compound	space group	case	functional	result	expt.
CuAu-type PtNi	-	-	phonons alone in PBEsol, with the spins held in order, at 300 K	phonon-limited electron MFP at room temperature 24.4 nm; phonon-limited electrical resistivity at room temperature 4.42 uOhm cm	-
trigonal MoSeS	P-3m1	-	HSE06+D3	enthalpy of formation -0.85 eV atom⁻¹	-
rhombohedral SnMgO3	R3c	-	r2SCAN	aa component of the lattice thermal conductivity tensor at room temperature (BTE with r2SCAN force constants) 16.56 W/(m·K); lattice thermal conductivity along the b axis at room temperature (BTE, r2SCAN) 16.56 W/(m·K); κph ∥ c (300 K, BTE, r2SCAN) 20.48 W/(m·K); κ-weighted median phonon MFP (r2SCAN, BTE, 300 K) 90.7 nm; lattice contribution to the thermal conductivity at room temperature (directional average, single isotope per element, r2SCAN + BTE) 18.35 W/(m·K); four-phonon contribution to the total scattering rate of heat-carrying phonons at room temperature (BTE, r2SCAN) 3.0 %	SnMgO3 (phase not stated): thermal conductivity 0.0808 W/(cm K) (321.7 K, bulk density 5.18 g/cm3, water absorption 0.26%), thermal conductivity 0.0761 W/(cm K), or 7.61 W/(m K) (317.3 K, bulk density 5.18 g/cm3, water absorption 0.26%)
tetragonal Ir7Fe5	I-4m2	-	r2SCAN	shear modulus G 117 GPa; Young's modulus 306 GPa	-
hexagonal AlMn3Nb2(20-23)	P63/mmc	-	r2SCAN	surface energy 2.41 J m-2	-
trigonal GaSiS3	P-31m	temperature: 300	HSE06+D3	lattice thermal conductivity along the c axis at room temperature (BTE, HSE06) 2.47 W/(m·K)	-
Be2InSbN4	Pmn21	(010) surface	r2SCAN	surface energy 1.08 J m-2	-
trigonal NbTaMgBa3O9	P3m1	-	MPB, on r2SCAN with the gap of HSE06	short-wavelength limit of anomalous group-velocity dispersion in a waveguide 608 nm	-
orthorhombic V2SrO5	Pmmn	transition: Néel	r2SCAN+U fit to orders	mean-field Néel temperature T_N from energy mapping 106 K; Weiss temperature θ from a fit to spin-configuration energies -26 K; magnon bandwidth from energy mapping 77 meV; magnon velocity from energy mapping 18.8 km s⁻¹	-
trigonal Bi2Sr2S5	P-3m1	-	vdW-DF-cx	enthalpy of formation -1.21 eV atom⁻¹	-
tetragonal Zn4MgSe5	I-4	-	r2SCAN	cell volume per atom 23.4 Å³ per atom	-
Mn3WO6	R-3	-	r2SCAN+U	stabilisation energy of non-collinear magnetic order with respect to the lowest-energy collinear order 0.8 meV per magnetic atom; non-collinear energy gain ΔE at fixed cell and atomic positions 1.0 meV per magnetic atom; energy lowering from the most stable planar or collinear to a non-coplanar spin structure 0.0 meV per magnetic atom; stabilisation energy of the lowest-energy order found (collinear or non-collinear) with respect to the candidate's own magnetic order 1.5 meV per magnetic atom; angle between the closest noncollinear magnetic moments 120 °; net moment per magnetic atom from an unconstrained noncollinear calculation 0.00 μ_B	-
tetragonal BeSr2Si2O7	P-421m	-	r2SCAN	enthalpy of formation -3.22 eV atom⁻¹	-
B8 BaO	-	-	r2SCAN	enthalpy of formation -2.74 eV atom⁻¹	BaO (Fm-3m): formation enthalpy -558 kJ/mol (298 K)
monoclinic SnSbTe3	P21/m	-	r2SCAN+rVV10	total magnetic moment per atom 0.00 μB/atom	-
monoclinic Zr4C2O	C2/m	-	r2SCAN with the coupling to phonons	electronic specific heat coefficient γ calculated with r2SCAN 8.13 mJ/(mol K²)	-
BiCu3O6	Cmmm	-	r2SCAN, harmonic	max. phonon freq. (r2SCAN) 658 cm⁻¹; r2SCAN frequency of the softest cell-doubling mode (imaginary shown as negative) 48 cm⁻¹; ω_upper/ω_lower of the lowest phonon gap (r2SCAN, 1 if none) 1; r2SCAN harmonic volumetric specific heat at 298 K 2.966 MJ/(m³·K)	-
tetragonal Fe2SrP2	I4/mmm	-	r2SCAN+rVV10	cell volume per atom 17.5 Å³ per atom	-
trigonal NbTi3La3Ba2O15	P3c1	-	r2SCAN	bulk modulus K 133 GPa	-
Cd3TeO6	P21/c	-	HSE06	cell volume per atom 12.6 Å³ per atom	-
rock-salt TiN	Fm-3m	-	anisotropic Eliashberg theory in PBEsol	anisotropic Eliashberg Tc 9.1 K	superconducting temperature 5.49 K
orthorhombic RhGdTe	Pnma	-	r2SCAN	bulk modulus K 80 GPa	-
tetragonal Mg5TeSe4	I-4m2	-	r2SCAN+rVV10	enthalpy of formation -1.35 eV atom⁻¹	-
C5N4	I-4	-	r2SCAN	shear modulus G 380 GPa; Young's modulus 858 GPa	-